Relaxed structures from a DFT study of Mg substituting for Al at the Σ5 (310)[001] symmetric tilt grain boundary in L12 Al3Sc

They can include metastable forms and reference structures, such as a clean host or a free molecule. Learned potentials proposed many of the starting structures, and made any amorphous part.

A bicrystal and its third vector (Al131MgSc44), relaxed in r2SCAN:
176
Lattice="8.1732 0 0 4.0866 12.923 -0.0099 0 -0.0223 29.1537" pbc="T T T"
Al 3.065 8.681 0.649
Al 7.151 8.681 0.649
Al 3.065 2.186 0.864
Al 7.151 2.186 0.863
Al 1.021 0.282 1.244
Al 5.108 0.282 1.244
Al 5.108 6.669 1.208
Al 9.195 6.669 1.208
Al 3.065 4.719 1.861
Al 7.151 4.718 1.861
Sc 7.151 11.265 1.945
Sc 11.238 11.264 1.944
Al 5.108 9.31 2.429
Al 9.195 9.31 2.429
Al 1.021 2.925 2.502
Al 5.108 2.925 2.502
Sc 3.065 7.358 3.216
Sc 7.151 7.358 3.215
Al 3.065 0.92 3.252
Al 7.151 0.92 3.251
Al 5.108 11.908 3.849
Al 9.195 11.908 3.849
Al 5.108 5.433 3.856
Al 9.195 5.433 3.856
Sc 3.065 3.52 4.534
Sc 7.151 3.52 4.534
Al 7.151 9.949 4.488
Al 11.238 9.949 4.488
Al 1.021 1.565 5.149
Al 5.109 1.565 5.149
Al 5.108 8.015 5.148
Al 9.195 8.015 5.148
Al 3.065 6.083 5.812
Al 7.151 6.083 5.812
Sc 7.151 12.545 5.784
Sc 11.238 12.544 5.785
Al 5.108 10.598 6.433
Al 9.195 10.598 6.433
Al 5.108 4.154 6.467
Al 9.194 4.154 6.467
Al 3.065 2.205 7.104
Al 7.151 2.203 7.107
Sc 3.065 8.657 7.107
Sc 7.151 8.658 7.107
Al 1.02 0.267 7.73
Al 5.11 0.267 7.73
Al 5.108 6.722 7.741
Al 9.194 6.722 7.741
Sc 3.065 4.787 8.417
Sc 7.151 4.786 8.417
Al 7.151 11.244 8.369
Al 11.238 11.244 8.371
Al 5.107 9.291 9.044
Al 9.196 9.291 9.044
Al 1.02 2.844 9.058
Al 5.109 2.844 9.058
Sc 3.065 0.892 9.661
Sc 7.151 0.89 9.676
Al 3.065 7.361 9.739
Al 7.151 7.358 9.735
Al 5.109 11.894 10.299
Al 9.194 11.894 10.299
Al 5.108 5.468 10.354
Al 9.194 5.468 10.354
Sc 7.151 9.95 10.908
Sc 11.238 9.956 10.915
Al 3.065 3.44 11.006
Al 7.151 3.441 11.006
Al 1.028 1.527 11.636
Al 5.101 1.527 11.636
Al 5.108 8.061 11.764
Al 9.195 8.061 11.764
Al 7.151 12.481 12.298
Al 11.238 12.478 12.337
Sc 3.065 6.024 12.355
Sc 7.151 6.023 12.355
Al 5.106 4.044 12.687
Al 9.196 4.044 12.687
Al 5.113 10.662 12.802
Al 9.19 10.662 12.802
Sc 3.065 2.246 13.78
Sc 7.151 2.242 13.768
Al 1.064 0.198 14.001
Al 5.065 0.199 14.001
Sc 7.151 8.891 14.143
Al 5.105 6.773 14.189
Al 9.197 6.773 14.189
Sc 3.065 8.919 14.161
Al 5.106 4.214 15.228
Al 9.196 4.214 15.228
Al 5.156 10.674 15.45
Al 9.146 10.674 15.45
Mg 11.238 12.548 15.737
Al 3.065 6.226 15.787
Al 7.151 6.22 15.784
Al 7.151 12.606 15.832
Al 5.116 8.146 16.449
Al 9.186 8.146 16.449
Sc 1.053 1.639 16.529
Sc 5.077 1.639 16.529
Al 3.065 3.591 17.02
Al 7.151 3.56 17.001
Al 7.151 9.947 17.109
Al 11.238 9.922 17.066
Sc 5.112 5.52 17.8
Sc 9.191 5.52 17.8
Al 5.119 11.959 17.837
Al 9.183 11.959 17.837
Al 3.065 0.979 18.444
Al 7.151 0.979 18.424
Al 3.065 7.444 18.437
Al 7.151 7.442 18.441
Al 1.019 2.932 19.075
Al 5.111 2.932 19.075
Sc 5.106 9.355 19.125
Sc 9.197 9.355 19.125
Al 3.065 4.864 19.733
Al 7.151 4.862 19.733
Al 7.151 11.313 19.739
Al 11.238 11.316 19.729
Sc 1.021 0.333 20.374
Sc 5.108 0.333 20.374
Al 5.106 6.796 20.398
Al 9.196 6.796 20.398
Al 3.065 2.282 21.018
Al 7.151 2.281 21.015
Al 3.065 8.726 21.055
Al 7.151 8.725 21.054
Sc 5.109 4.223 21.694
Sc 9.194 4.223 21.694
Al 5.105 10.673 21.694
Al 9.197 10.673 21.694
Al 3.065 6.157 22.328
Al 7.151 6.157 22.328
Al 7.151 12.611 22.316
Al 11.238 12.609 22.315
Al 1.022 1.634 22.954
Al 5.108 1.634 22.954
Sc 5.108 8.092 23.005
Sc 9.194 8.092 23.005
Al 3.065 3.587 23.628
Al 7.151 3.586 23.628
Al 7.151 10.035 23.648
Al 11.238 10.034 23.648
Al 5.108 5.521 24.326
Al 9.195 5.521 24.326
Sc 5.108 11.988 24.256
Sc 9.195 11.988 24.256
Al 3.065 0.983 24.884
Al 7.151 0.983 24.883
Al 3.065 7.414 24.944
Al 7.151 7.414 24.944
Sc 1.021 2.924 25.493
Sc 5.108 2.924 25.493
Al 5.108 9.443 25.595
Al 9.195 9.443 25.595
Al 7.151 11.362 26.231
Al 11.238 11.362 26.231
Al 3.065 4.819 26.345
Al 7.151 4.82 26.344
Al 1.022 0.402 26.9
Al 5.108 0.402 26.9
Sc 5.108 6.859 26.948
Sc 9.195 6.859 26.948
Al 3.065 8.845 27.269
Al 7.151 8.844 27.269
Al 3.065 2.216 27.372
Al 7.151 2.215 27.371
Sc 5.108 10.652 28.377
Sc 9.195 10.652 28.377
Al 7.151 12.695 28.609
Al 11.238 12.695 28.609
Sc 5.108 3.948 28.726
Sc 9.194 3.948 28.726
Al 3.065 6.08 28.772
Al 7.151 6.081 28.773
